Calculated properties

Compound & System & Functional & Remark & Result \\
\hline
•Si≡Si3 defect near the SiO$_{2}$/Si(001) interface & distance from interface 2 into the Si: 0.8 Å & DFT-HSE06 & one site in one model; this method failed its lab check & Hubbard U of the defect level, U_eff, with q = 0 as the middle charge state 0.94 eV \\
an O vacancy near the interface of Al2O3 on Si(001) & 4.3 Å into the amorphous Al2O3 from interface 1, the upper (001) face of Si against Al2O3, at a site bonded to 3 Al & HISS & one site in one model; includes a wider rearrangement of the stack; not converged with the cell's size; an unsure charge correction; a lower structure may be missing; the same calculation in HSE06 missed its lab check & Hubbard U of the defect level, U_eff, with q = +1 as the middle charge state -1.05 eV \\
N_O defect in amorphous InGaZnO$_{4}$ with a low mass density of 4.75 g cm⁻³ & first shell of the O site before the defect is introduced: Ga at 1.81 Å, In at 2.05 and 2.21 Å & DFT-r2SCAN & a learned potential made the glass; not checked against measurements, and a related check on crystals missed; a single hole may be bound too weakly; one site in one model; may include the glass's own relaxation & effective correlation energy U 0.75 eV \\
a Si vacancy near the interface of Si3N4 on Si(001) & 1.1 Å into the Si from interface 2, at a site bonded to 2 N + 2 Si & TASK & one site in one model; includes a wider rearrangement of the stack; not converged with the cell's size; the same calculation in HSE06 missed its lab check & Hubbard U of the defect level, U_eff, with q = +1 as the middle charge state -2.31 eV; Hubbard U of the defect level, U_eff, with q = 0 as the middle charge state 0.94 eV \\
interstitial O in amorphous In-Ga-Zn-O with an In:Ga:Zn atomic ratio of 4:2:3 & at a site where it relaxes in charge state 0 to a peroxide ion, with O–In bonds of 2.11 and 2.29 Å on one O and 2.17 and 2.21 Å on the other & HSE06 (relaxed in HSE06) & a learned potential made the glass; not checked against measurements, and a related check on crystals missed; one site in one model & effective correlation energy U -0.54 eV \\
hydrogen interstitial near the heterointerface of an amorphous HfO$_{2}$ film on amorphous In$_{2}$O$_{3}$ & 6.8 Å deep in the amorphous In$_{2}$O$_{3}$ measured from interface #2, number of bonds: 1 to O for charge +1 e, 2 to In for charge -1 e & TASK & one site in one model; not converged with the cell's size; its depth differs with its charge; the same calculation in HSE06 missed its lab check & Hubbard U of the defect level, U_eff, with q = 0 as the middle charge state -4.93 eV \\
N_O in amorphous In-Ga-Zn-O (In:Ga:Zn = 3:2:1) & at an O site with original bond lengths of 1.85 and 1.88 Å (Ga–O) and 2.20 Å (In–O) & DFT-r2SCAN & a learned potential made the glass; not checked against measurements, and a related check on crystals missed; a single hole may be bound too weakly; one site in one model & effective correlation energy U 0.60 eV \\
N on O's site in amorphous In-Ga oxide (In:Ga = 3:1) & at an O site originally bonded to Ga at 1.81 Å, Ga at 1.99 Å, In at 2.10 Å & HSE06 (relaxed in HSE06) & a learned potential made the glass; not checked against measurements, and a related check on crystals missed; one site in one model; includes a lasting rearrangement of the glass & effective correlation energy U -0.77 eV \\